Computed values

compound & system & method & lowest Hirshfeld spin population on one trimethylphosphine ligand & highest Hirshfeld spin population on one trimethylphosphine ligand \\
\hline
gaseous MoCl(PMe3)2⁺ & quintet, cation of: chlorobis(trimethylphosphine)molybdenum & ωB97X-D3(BJ) & 0.18 & 0.19 \\